{"compound": "amorphous-phase InGaZnO4", "system": "In atom (bonded to 6 O; 3.03 Å from the defect) at interstitial H (charge -1; as a hydroxyl; nearest metals Ga at 2.6 Å, Zn at 2.6 Å, Zn at 2.7 Å, In at 3.0 Å and Ga at 3.2 Å)", "method": "r²SCAN", "remark": "not checked against measurements; a learned potential made the glass; it may ionize in a larger cell; metals trap two of the electrons, and in HSE06 such forms are almost never as stable as charge +1; includes a lasting rearrangement of the glass; without the cell's charged background, about 0.2 eV higher per unit of positive charge; with the core hole its sign may differ", "initial-state contribution to the In 1s binding energy shift from the average over In atoms in the defect-free film [eV]": -0.20, "In 1s BE shift (initial state only, same atom, defective minus pristine) [eV]": -0.09}